Simulation summary

r²SCAN shifted to the HSE06 gap predicts that Li2SeO4 (lithium selenate) (space group R-3) has a refractive index at long wavelengths of 1.60, an electronic permittivity of 2.56, a refractive index at 589 nm of 1.62, a birefringence at long wavelengths of 0.008, a birefringence at 589 nm of 0.008 and a Abbe number of 60. r²SCAN shifted to the HSE06 gap predicts that Ba2NbO6Rh (space group Fm-3m) has a refractive index at long wavelengths of 2.35, an electronic permittivity of 5.52, a refractive index at 589 nm of 2.44, a Abbe number of 19, an onset of direct absorption at 1 per μm of 3.35 eV and a calculated onset above band gap of 0.53 eV. r²SCAN+rVV10 shifted to the HSE06 gap gives As2Cs4PdS8 (space group P-1) a refractive index at long wavelengths of 2.08, an electronic permittivity of 4.33, a refractive index at 589 nm of 2.17, a birefringence at long wavelengths of 0.196, a birefringence at 589 nm of 0.240 and a Abbe number of 15. r²SCAN+rVV10 shifted to the HSE06 gap predicts that In2Na2STe3 (space group C2) has a refractive index at long wavelengths of 2.40, an electronic permittivity of 5.77, a refractive index at 589 nm of 2.67, a birefringence at long wavelengths of 0.113, a birefringence at 589 nm of 0.074 and an onset of direct absorption at 1 per μm of 2.35 eV. r²SCAN+rVV10 shifted to the HSE06 gap gives C6H6ClN5 (space group P21) a refractive index at long wavelengths of 1.80, an electronic permittivity of 3.23, a refractive index at 589 nm of 1.85, a birefringence at long wavelengths of 0.320, a birefringence at 589 nm of 0.361 and a Abbe number of 20. r²SCAN+rVV10 shifted to the HSE06 gap predicts that Cl8NpSn2 (space group C2/m) has a refractive index at long wavelengths of 2.03, an electronic permittivity of 4.10, a refractive index at 589 nm of 2.12, a birefringence at long wavelengths of 0.080, a birefringence at 589 nm of 0.092 and an onset of direct absorption at 1 per μm of 2.80 eV. r²SCAN shifted to the HSE06 gap gives AsO24P6Ta3 (space group R3) a refractive index at long wavelengths of 1.77, an electronic permittivity of 3.14, a refractive index at 589 nm of 1.81, a birefringence at long wavelengths of 0.011, a birefringence at 589 nm of 0.012 and a Abbe number of 28. r²SCAN shifted to the HSE06 gap+SOC gives Bi2SeTe2 (space group P21/m) a refractive index at long wavelengths of 5.55, an electronic permittivity of 30.8, a refractive index at 589 nm of 3.94, a birefringence at long wavelengths of 1.603, a birefringence at 589 nm of 1.409 and an onset of direct absorption at 1 per μm of 0.54 eV. r²SCAN shifted to the HSE06 gap predicts that PdSSn (space group P213) has a refractive index at long wavelengths of 5.09, an electronic permittivity of 25.9, a refractive index at 589 nm of 3.76, an onset of direct absorption at 1 per μm of 0.69 eV, a calculated onset above band gap of 0.35 eV and an onset of direct absorption at 10 per μm of 0.73 eV. r²SCAN+U shifted to the HSE06 gap predicts that BiCdFeO4 (space group Cmcm) has a refractive index at long wavelengths of 2.26, an electronic permittivity of 5.12, a refractive index at 589 nm of 2.39, a birefringence at long wavelengths of 0.097, a birefringence at 589 nm of 0.107 and a Abbe number of 11. r²SCAN+U shifted to the HSE06 gap gives Ba2AlWO6 (space group I4/mmm) a refractive index at long wavelengths of 2.18, an electronic permittivity of 4.77, a refractive index at 589 nm of 2.27, a birefringence at long wavelengths of 0.070, a birefringence at 589 nm of 0.056 and an onset of direct absorption at 1 per μm of 2.86 eV. r²SCAN shifted to the HSE06 gap gives F3OOs (space group P212121) a refractive index at long wavelengths of 2.69, an electronic permittivity of 7.23, a refractive index at 589 nm of 3.46, a birefringence at long wavelengths of 1.027, a birefringence at 589 nm of 2.069 and an onset of direct absorption at 1 per μm of 2.20 eV. r²SCAN shifted to the HSE06 gap gives BEu2IN2 (space group R-3m) a refractive index at long wavelengths of 2.21, an electronic permittivity of 4.89, a refractive index at 589 nm of 2.50, a birefringence at long wavelengths of 0.097, a birefringence at 589 nm of 0.201 and an onset of direct absorption at 1 per μm of 2.19 eV. Experimentally, BiOF (P4/nmm) has a refractive index of 2.213 (zavaritskite, at 589 nm). r²SCAN shifted to the HSE06 gap gives zavaritskite (bismuth oxyfluoride) (space group P4/nmm) a refractive index at long wavelengths of 2.12, an electronic permittivity of 4.50, a refractive index at 589 nm of 2.18, a birefringence at long wavelengths of 0.085, a birefringence at 589 nm of 0.096 and a Abbe number of 27. In experiments on La2SiO5 (P21/c), the refractive index is 1.855 (at 589 nm, middle principal value). r²SCAN shifted to the HSE06 gap gives La2SiO5 (lanthanum oxyorthosilicate) (space group P21/c) a refractive index at long wavelengths of 1.85, an electronic permittivity of 3.43, a refractive index at 589 nm of 1.88, a birefringence at long wavelengths of 0.028, a birefringence at 589 nm of 0.030 and a Abbe number of 50. r²SCAN shifted to the HSE06 gap gives CaZnOS (space group Pnma) a refractive index at long wavelengths of 2.05, an electronic permittivity of 4.21, a refractive index at 589 nm of 2.11, a birefringence at long wavelengths of 0.108, a birefringence at 589 nm of 0.123 and a Abbe number of 24.